DFT results

pristine surface of amorphous InGaZnO₄, O atom (in HO2; bonded to O, and to Zn of the surface; accepting an H bond from O) of reacted H2O2 (split into HO2 (on Zn) and H (on O)), adsorption density 0.86 nm⁻² | PBEsol ΔSCF on r2SCAN+rVV10 geometries (remark: not checked against measurements; one small patch, and a learned potential made the glass; other products may be lower; less sure, as electrons probably drifted into a level that the hole pulls down) | ΔBE(O 1s) vs. O bonded to H and O in H₂O₂(g): -2.79 eV